Computed values

Sn substituted at the Ta position in non-crystalline Ta₅₀N₃₂O₁₈, arithmetic mean over sites
functional: PBEsol on r2SCAN geometries
remark: not checked against measurements; a learned potential made the glass; some hops differ from the host atom's; sites were chosen for an easy hop of the host's atom
binding energy to a neighbouring Ta vacancy (positive if they attract): 0.43 eV

Mo substituted at the Ta position in non-crystalline Ta₅₀N₃₂O₁₈, arithmetic mean over sites
functional: PBEsol on r2SCAN geometries
remark: not checked against measurements; a learned potential made the glass; some hops differ from the host atom's; sites were chosen for an easy hop of the host's atom
binding energy to a neighbouring Ta vacancy (positive if they attract): -0.31 eV

Pd on Ta's site in amorphous Ta2N, mean over sites
functional: r²SCAN
remark: not checked against measurements; a learned potential made the glass; some hops differ from the host atom's; only 1 site gave a value; sites were chosen for an easy hop of the host's atom
binding energy to a neighbouring Ta vacancy (positive if they attract): 0.17 eV
activation energy of the vacancy hop relative to Ta's own (barrier difference less binding): -0.59 eV

Al substituted at the Ta position in non-crystalline Ta₇₅Si₂₅, arithmetic mean over sites
functional: RPBE on r2SCAN geometries
remark: not checked against measurements; a learned potential made the glass; sites were chosen for an easy hop of the host's atom
binding energy to a neighbouring Ta vacancy (positive if they attract): 0.08 eV
barrier to hop into a neighbouring Ta vacancy: 0.33 eV
activation energy of the vacancy hop relative to Ta's own (barrier difference less binding): -0.23 eV

P substituted at the Ta position in non-crystalline TaN, arithmetic mean over sites
functional: r²SCAN
remark: not checked against measurements; a learned potential made the glass; some hops don't start from their lowest state; some hops differ from the host atom's; sites were chosen for an easy hop of the host's atom
binding energy to a neighbouring Ta vacancy (positive if they attract): 0.30 eV
activation energy of the vacancy hop relative to Ta's own (barrier difference less binding): -1.21 eV

Pd substituted at the Ta position in non-crystalline Ta₅₀Si₂₀N₃₀, arithmetic mean over sites
functional: PBEsol on r2SCAN geometries
remark: not checked against measurements; a learned potential made the glass; sites were chosen for an easy hop of the host's atom
binding energy to a neighbouring Ta vacancy (positive if they attract): 0.11 eV
barrier to hop into a neighbouring Ta vacancy: 0.60 eV
activation energy of the vacancy hop relative to Ta's own (barrier difference less binding): -1.24 eV

B substituted at the Ta position in non-crystalline Ru₅₀Ta₅₀, arithmetic mean over sites
functional: r²SCAN
remark: not checked against measurements; a learned potential made the glass; some hops differ from the host atom's; only 1 site gave a value; sites were chosen for an easy hop of the host's atom
binding energy to a neighbouring Ta vacancy (positive if they attract): 0.40 eV

Ti substituted at the Ta position in non-crystalline TaN, arithmetic mean over sites
functional: PBEsol on r2SCAN geometries
remark: not checked against measurements; a learned potential made the glass; sites were chosen for an easy hop of the host's atom
binding energy to a neighbouring Ta vacancy (positive if they attract): -0.03 eV
barrier to hop into a neighbouring Ta vacancy: 1.15 eV
activation energy of the vacancy hop relative to Ta's own (barrier difference less binding): -0.45 eV